First-principles data

Task: estimate the RPBE on rescaled PBEsol geometries result for the step running along [-12-10] that results from misorientation towards (0001) on the (10-11) surface of Ru (P63/mmc) (monolayer-high step on the unreconstructed (20-23) vicinal surface, 10.8 Å wide terraces with closely spaced top two planes, edge termination second lowest in PBEsol energy, with 7-fold coordinated Ru as its least coordinated atom) (remark: the same calculation in r2SCAN+rVV10 missed its lab check; depends on the convention for the terraces' area, here their perpendicular projection).
Answer: ledge formation energy per edge repeat unit 392 meV and E_step per unit length 143.7 meV/Å

Task: estimate the RPBE on rescaled PBEsol geometries result for the step edge parallel to [011] between (100) terraces of TiN (Fm-3m) (stepped (9 -1 1) surface, terraces 13.4 Å across, non-reconstructed one-layer step, edge termination of second-lowest PBEsol formation energy with chemical potentials halfway between their limits, most undercoordinated atom Ti (3 neighbors), depleted in N by 0.5 atoms per repeat length relative to bulk and terraces) (remark: the same calculation in r2SCAN+rVV10 missed its lab check).
Answer: E_step per period (μ halfway between the pure-element limits) 1154 meV, step formation energy β per unit length (chemical potentials halfway between the elemental limits) 381.2 meV/Å, formation energy per step period at the chemical potential of elemental titanium 387 meV and formation energy per step period at the chemical potential of elemental nitrogen 1921 meV

Q: What does PBEsol give for the step edge parallel to [1-10] between (110) terraces of Cu (Fm-3m) (obtained from the unreconstructed stepped (5 5 -1) surface with single-layer steps and 8.9 Å terraces) (remark: the same calculation in r2SCAN+rVV10 missed its lab check)?
A: The ledge formation energy per edge repeat unit is 7 meV and the E_step per unit length is 2.7 meV/Å.

Task: estimate the PBEsol result for the step edge parallel to [1-11] between (110) terraces of NiAl (Pm-3m) (obtained from the unreconstructed stepped (4 3 -1) surface with single-layer steps and 8.2 Å terraces) (remark: the same calculation in r2SCAN+rVV10 missed its lab check).
Answer: ledge formation energy per edge repeat unit 695 meV and E_step per unit length 140.1 meV/Å

Q: What does RPBE on rescaled PBEsol geometries give for the type-B ledge (close-packed, with a triangular microfacet as its riser) on the (111)-oriented surface of CoSi2 (C1 (fluorite) structure, non-reconstructed stepped (221) surface, whole Si-Co-Si sandwich outermost, one-layer steps between 10.8 Å terraces, energetically second most favourable edge in PBEsol halfway between the chemical potential limits, edge coordination down to 4 at Si, surplus of 1 Si per step period over crystal and terraces) (remark: the same calculation in r2SCAN+rVV10 missed its lab check)?
A: The E_step per period (μ halfway between the pure-element limits) is 1048 meV, the step formation energy β per unit length (chemical potentials halfway between the elemental limits) is 275.3 meV/Å, the formation energy per step period at the chemical potential of elemental cobalt is 1366 meV and the formation energy per step period at the chemical potential of elemental silicon is 730 meV.

Q: What does LDA on rescaled PBEsol geometries give for the step edge parallel to [1-11] between (110) terraces of MoSi2 (C11b structure, unreconstructed, one layer high, from the vicinal (3 2 -1) surface with terraces 9.8 Å wide, lowest-energy edge termination in PBEsol at midway chemical potentials, whose least coordinated atom is Si with 5 neighbours, stoichiometric) (remark: the same calculation in r2SCAN+rVV10 missed its lab check)?
A: The ledge formation energy per edge repeat unit is 555 meV and the E_step per unit length is 123.2 meV/Å.

Q: What does PBEsol give for the type-B ledge (close-packed, with a triangular microfacet as its riser) on the (111)-oriented surface of NiSi2 (fluorite structure, unreconstructed, terrace ending in a whole Si-Ni-Si layer, one layer high, from the vicinal (221) surface with terraces 11.0 Å wide, third lowest-energy edge termination in PBEsol at midway chemical potentials, whose least coordinated atom is Si with 4 neighbours, with 1 more Si atom per period than the crystal and its terraces would have) (remark: the same calculation in r2SCAN+rVV10 missed its lab check)?
A: The E_step per period (μ halfway between the pure-element limits) is 988 meV, the step formation energy β per unit length (chemical potentials halfway between the elemental limits) is 259.0 meV/Å, the formation energy per step period at the chemical potential of elemental nickel is 1326 meV and the formation energy per step period at the chemical potential of elemental silicon is 650 meV.